With PBEsol ΔSCF on r2SCAN+rVV10 geometries, we obtain for a surface Hf atom (bonded to 6 O, and to Cl of the adsorbate; 1.6 Å below the adsorbate-free surface's top heavy atom; one of 2 alike) beside reacted SOCl2 (split into ClOS (on Hf and O) and Cl (on Hf)) on hydroxylated monoclinic HfO2 (-111) facet with 2.3 terminal OH and 2.3 μ-OH groups per nm² (θ = 0.76 nm⁻²) (remark: its lab check passed, but had no case like this; other products may be lower; less sure for a transition metal in a compound) a XPS chemical shift of Hf 4f7/2 from the substrate component of 0.18 eV.

Calculations on a Hf atom (bonded to 4 I, and to 2 N of the surface) of intact adsorbed HfI4 on amorphous Si3N4 with areal densities of 4.3 × 10¹⁴ NH2/cm² and 4.3 × 10¹⁴ NH/cm² (θ = 0.86 nm⁻²) with PBEsol ΔSCF on r2SCAN+rVV10 geometries (remark: not checked against measurements; one small patch, and a learned potential made the glass; the surface is metastable, as it has a lower form; at best metastable, as a reacted form is lower; less sure, as electrons probably drifted into a level that the hole pulls down; less sure for a transition metal in a compound) yield a Hf 4f7/2 core-level shift with respect to Hf bound to 4 I atoms in gaseous HfI4 of -2.43 eV.

With PBEsol ΔSCF on r2SCAN+rVV10 geometries, we obtain for a Hf atom (bonded to 4 I, and to 2 O of the surface) of intact adsorbed HfI4 on amorphous SiO2 with 4.1 Si-CH3 per nm² (coverage 0.69 per nm²) (remark: not checked against measurements; one small patch, and a learned potential made the glass; at best metastable, as a reacted form is lower; less sure for a transition metal in a compound) a Hf 4f7/2 core-level shift with respect to Hf bound to 4 I atoms in gaseous HfI4 of -1.56 eV.

With PBEsol ΔSCF on r2SCAN+rVV10 geometries, we obtain for a Hf atom (in C10H10Hf; bonded to 8 C, and to 4 W of the surface) of reacted HfCp2Me2 (split into C10H10Hf (on W) and 2 × CH3 (on W)) on bare W(110) (coverage 0.88 per nm²) (remark: not checked against measurements; other products may be lower; less sure for a transition metal in a compound) a core-level Hf 4f7/2 binding-energy shift (relative to Hf bonded to 12 C in gaseous HfCp2Me2, after adding the adsorbate-free surface's work function) of -1.20 eV.

Calculations on a Hf atom (bonded to 4 I, and to 4 Mo of the surface) of intact adsorbed HfI4 on clean Mo(110) (θ = 0.89 nm⁻²) with RPBE ΔSCF on r2SCAN+rVV10 geometries (remark: not checked against measurements; partly dissociated, with a bond stretched by over 18%; less sure for a transition metal in a compound) yield a XPS chemical shift of Hf 4f7/2 vs. Hf bonded to 4 I in HfI4(g) (adsorbate-free surface work function added) of -3.43 eV.

With r2SCAN ΔSCF on r2SCAN+rVV10 geometries, we obtain for a Hf atom (in Cl3Hf; bonded to 3 Cl, and to 2 O of the surface) of the adsorbed product of the step O-H* + HfCl4 → O-HfCl3* + HCl on hydroxylated wurtzite ZnO(0001), with 5.6 bridging OH per nm² (coverage 0.92 per nm²) (remark: not checked against measurements; the slab has an unscreened polarization field; the product may have lower forms; less sure for a transition metal in a compound) a Hf 4f7/2 core-level shift with respect to Hf bound to 4 Cl atoms in gaseous HfCl4 of -4.94 eV, a Hf 4f7/2 CLS in the initial-state approximation, relative to Hf bonded to 4 Cl in an isolated HfCl4 molecule of -3.86 eV and a screening contribution to the Hf 4f7/2 binding energy shift with respect to Hf bound to 4 Cl atoms in gaseous HfCl4 of -1.08 eV.

Calculations on a Hf atom (bonded to 3 N and 5 C) of intact adsorbed HfCp(NMe2)3 on bare Ru(0001) (coverage 0.99 per nm²) with PBEsol ΔSCF on r2SCAN+rVV10 geometries (remark: not checked against measurements; less sure for a transition metal in a compound) yield a core-level Hf 4f7/2 binding-energy shift (relative to Hf bonded to 3 N and 5 C in gaseous HfCp(NMe2)3, after adding the adsorbate-free surface's work function) of 0.60 eV.